1. tetragonal Sr2SiO4 (I4/mmm, No. 139), in the unit cell of Ca2SiO4: DFT-PBEsol calculated minimum direct energy gap 4.417 eV
2. cubic Ca2AuSb (Fm-3m, No. 225): DFT-PBEsol calculated minimum direct energy gap 0.171 eV
3. monoclinic ordered Al0.25In0.75P0.75As0.25 (Pm, No. 6): PET-OMAD-S (machine-learned potential) ΘD (elastic) 296.2 K
4. Zn2SnSiAs4 (I-42m), +0.8% biaxial strain in the (001) plane: PET-OMAD-S (machine-learned potential) strain energy Es 0.796 meV/atom, mean biaxial stress (tension positive) 0.669 GPa